Simulation summary

1. ZrAgSn (space group P63mc): DFT-PBEsol volume per atom 20.1 A^3/atom
2. BeCdO₄Si (space group I-4): DFT-r2SCAN (remark: without LO-TO splitting) highest-frequency Γ mode without LO–TO splitting 922 cm⁻¹
3. FeB-type HfB (space group Pnma): DFT-r2SCAN density 12.17 g/cm3, formation energy with respect to competing phases 14 meV/atom, cohesion energy 7.07 eV/atom, density of states at the Fermi level 0.37 per eV per atom [measured: density = 12.19 g/cm³ (orthorhombic, theoretical density)]
4. CuNiSc₂ (space group Fm-3m), wavelength: 800, thickness: 10: PBE, for the best-conducting or the mean polarisation first plasmon energy Ep (best-conducting or mean polarisation) 13.13 eV
5. LiB6C (space group Amm2), gap: G0W0, wavelength: 1550, thickness: 500: r2SCAN with independent particles and G0W0's gap polarization-dependent absorption edge shift 1.27 eV, α(1550 nm) 0.00 per μm, maximum theoretical power conversion efficiency (PCE) of a solar absorber layer 500 nm thick 1.4 %, IPA optical dielectric constant 6.61
6. CuAg4Al8 (space group I4mm): r2SCAN+rVV10 magnetic moment 0.00 μB per atom
7. Na8Pd3As (space group R3m): DFT-r2SCAN magnetic moment 0.00 μB per atom
8. C₅Ta₂Zr₃ (space group R-3m): DFT-r2SCAN photon-energy span of the hyperbolic band 0.00 eV, CIELAB chroma 10, CIELAB L* 62, a* -3, CIELAB b* -9, minimum ħω_p over polarizations 5.11 eV